DFT results

formula & symmetry & case & functional & result \\
\hline
MgB2C2 & Pnnm & at 5 GPa & PET-MAD-S 1.6 (machine-learned potential) & volume 9 Å³/atom \\
Na$_2$YBiO$_4$ & P2/m & - & r2SCAN+D3(BJ) & lowest optical phonon at the zone centre (negative if imaginary) 47.29 cm⁻¹; mean electronic relative permittivity 4.194; long-wavelength refractive index (mean over directions) 2.048 \\